First-principles data

CoGe3Y [I4mm] by r2SCAN meta-GGA => Y-4d N(EF) per eV per Y atom 0.24, Co-3d N(EF) per eV per Co atom 0.52, Ge-4s N(EF) per eV per Ge atom 0.042, Ge-4p N(EF) per eV per Ge atom 0.18
PSi3Te3Y8 [R-3m] by r²SCAN+rVV10 => Y-4d N(EF) per eV per Y atom 0.53, Si-3p N(EF) per eV per Si atom 0.12, P-3p N(EF) per eV per P atom 0.030, Te-5s N(EF) per eV per Te atom 0.002, Te-5p N(EF) per eV per Te atom 0.067
Sc6Se3Si2Te [C2/m] by r2SCAN meta-GGA => Sc-3d N(EF) per eV per Sc atom 0.57, Si-3p N(EF) per eV per Si atom 0.072, Te-5s N(EF) per eV per Te atom 0.003, Te-5p N(EF) per eV per Te atom 0.072, Se-4p N(EF) per eV per Se atom 0.046
Zr2ZnC [R-3m] by r2SCAN meta-GGA => Zr-4d N(EF) per eV per Zr atom 0.48, Zn-3d N(EF) per eV per Zn atom 0.007, C-2p N(EF) per eV per C atom 0.080
La2Cu3Ga5 [P-4m2] by r2SCAN meta-GGA => La-5d N(EF) per eV per La atom 0.71, La-4f N(EF) per eV per La atom 0.078, Cu-3d N(EF) per eV per Cu atom 0.12, Ga-4s N(EF) per eV per Ga atom 0.038, Ga-4p N(EF) per eV per Ga atom 0.30
Ac4SbBr5 [C2/m] by r²SCAN+rVV10 => Ac-6d N(EF) per eV per Ac atom 0.56, Ac-5f N(EF) per eV per Ac atom 0.062, Sb-5s N(EF) per eV per Sb atom 0.008, Sb-5p N(EF) per eV per Sb atom 0.027, Br-4p N(EF) per eV per Br atom 0.034
FeMnP2Sr [I-4m2] by r2SCAN meta-GGA => Sr-4d N(EF) per eV per Sr atom 0.12, Mn-3d N(EF) per eV per Mn atom 0.071, Fe-3d N(EF) per eV per Fe atom 1.07, P-3p N(EF) per eV per P atom 0.044
NbPdZn [Cmcm] by r2SCAN meta-GGA => Nb-4d N(EF) per eV per Nb atom 0.72, Pd-4d N(EF) per eV per Pd atom 0.20, Zn-3d N(EF) per eV per Zn atom 0.010
Y6As5F [C2/m] by r2SCAN meta-GGA => Y-4d N(EF) per eV per Y atom 0.50, As-4s N(EF) per eV per As atom 0.002, As-4p N(EF) per eV per As atom 0.062, F-2p N(EF) per eV per F atom 0.036
Cu2Sr3 [R-3] by r2SCAN meta-GGA => Sr-4d N(EF) per eV per Sr atom 0.60, Cu-3d N(EF) per eV per Cu atom 0.045
Hf2LaSn [Cmcm] by r2SCAN meta-GGA => La-5d N(EF) per eV per La atom 0.72, La-4f N(EF) per eV per La atom 0.056, Hf-5d N(EF) per eV per Hf atom 0.47, Sn-5s N(EF) per eV per Sn atom 0.009, Sn-5p N(EF) per eV per Sn atom 0.29
Fe2MoSi [P4/mmm] by r2SCAN meta-GGA => Fe-3d N(EF) per eV per Fe atom 0.27, Mo-4d N(EF) per eV per Mo atom 0.27, Si-3p N(EF) per eV per Si atom 0.070
DyInMg [P-62m] by r2SCAN meta-GGA => Dy-5d N(EF) per eV per Dy atom 0.26, In-5s N(EF) per eV per In atom 0.001, In-5p N(EF) per eV per In atom 0.087
Al2CuMn [P4/mmm] by r2SCAN meta-GGA => Mn-3d N(EF) per eV per Mn atom 0.69, Cu-3d N(EF) per eV per Cu atom 0.081, Al-3p N(EF) per eV per Al atom 0.21
VWMo [I4mm] by r2SCAN meta-GGA => V-3d N(EF) per eV per V atom 0.40, W-5d N(EF) per eV per W atom 0.23, Mo-4d N(EF) per eV per Mo atom 0.23
AlCu4Y [Cmmm] by r2SCAN meta-GGA => Y-4d N(EF) per eV per Y atom 0.88, Cu-3d N(EF) per eV per Cu atom 0.12, Al-3p N(EF) per eV per Al atom 0.61
Tl6RuO6 [R-3] by r2SCAN meta-GGA => Tl-6s N(EF) per eV per Tl atom 0.055, Tl-6p N(EF) per eV per Tl atom 0.054, Ru-4d N(EF) per eV per Ru atom 0.56, O-2p N(EF) per eV per O atom 0.17
Cr2Pd9V [P4/mmm] by r2SCAN meta-GGA => V-3d N(EF) per eV per V atom 1.85, Cr-3d N(EF) per eV per Cr atom 1.18, Pd-4d N(EF) per eV per Pd atom 0.79
AgCa4Pt3 [Pmm2] by r2SCAN meta-GGA => Ca-3d N(EF) per eV per Ca atom 0.17, Pt-5d N(EF) per eV per Pt atom 0.088, Ag-4d N(EF) per eV per Ag atom 0.014
Si2Sr2Zn [C2/m] by r2SCAN meta-GGA => Sr-4d N(EF) per eV per Sr atom 0.40, Zn-3d N(EF) per eV per Zn atom 0.005, Si-3p N(EF) per eV per Si atom 0.16
Mn4ScSi2 [Cmmm] by r2SCAN meta-GGA => Sc-3d N(EF) per eV per Sc atom 0.40, Mn-3d N(EF) per eV per Mn atom 0.38, Si-3p N(EF) per eV per Si atom 0.11
Y2Sc2Si2N [I4/mmm] by r2SCAN meta-GGA => Y-4d N(EF) per eV per Y atom 0.93, Sc-3d N(EF) per eV per Sc atom 0.87, Si-3p N(EF) per eV per Si atom 0.16, N-2p N(EF) per eV per N atom 0.066
ErMn2 [P6_3/mmc] by r2SCAN meta-GGA => Er-5d N(EF) per eV per Er atom 0.73, Mn-3d N(EF) per eV per Mn atom 0.52
BaPtSb [I41md] by r²SCAN+rVV10 => Ba-5d N(EF) per eV per Ba atom 0.29, Pt-5d N(EF) per eV per Pt atom 0.38, Sb-5s N(EF) per eV per Sb atom 0.017, Sb-5p N(EF) per eV per Sb atom 0.67
LiRu2O4 [Pnma] by r2SCAN meta-GGA => Ru-4d N(EF) per eV per Ru atom 0.79, O-2p N(EF) per eV per O atom 0.16
CrIrTi2 [P4/mmm] by r2SCAN meta-GGA => Ti-3d N(EF) per eV per Ti atom 0.41, Cr-3d N(EF) per eV per Cr atom 0.61, Ir-5d N(EF) per eV per Ir atom 0.15
In2IrPdSr [P4/nmm] by r2SCAN meta-GGA => Sr-4d N(EF) per eV per Sr atom 0.32, Ir-5d N(EF) per eV per Ir atom 0.54, Pd-4d N(EF) per eV per Pd atom 0.25, In-5s N(EF) per eV per In atom 0.073, In-5p N(EF) per eV per In atom 0.47
CuMgZn3 [Cmcm] by r2SCAN meta-GGA => Cu-3d N(EF) per eV per Cu atom 0.073, Zn-3d N(EF) per eV per Zn atom 0.006
Fe3Ni2Pd [Cmmm] by r2SCAN meta-GGA => Fe-3d N(EF) per eV per Fe atom 0.58, Ni-3d N(EF) per eV per Ni atom 0.36, Pd-4d N(EF) per eV per Pd atom 0.17
Ca2Ga3Pt4Si [P-4m2] by r2SCAN meta-GGA => Ca-3d N(EF) per eV per Ca atom 0.41, Pt-5d N(EF) per eV per Pt atom 0.25, Ga-4s N(EF) per eV per Ga atom 0.068, Ga-4p N(EF) per eV per Ga atom 0.45, Si-3p N(EF) per eV per Si atom 0.57
CoSn4 [I4_1/acd] by r2SCAN meta-GGA => Co-3d N(EF) per eV per Co atom 0.62, Sn-5s N(EF) per eV per Sn atom 0.075, Sn-5p N(EF) per eV per Sn atom 0.22
Rh2SbSr [R-3m] by r2SCAN meta-GGA => Sr-4d N(EF) per eV per Sr atom 0.23, Rh-4d N(EF) per eV per Rh atom 0.54, Sb-5s N(EF) per eV per Sb atom 0.021, Sb-5p N(EF) per eV per Sb atom 0.40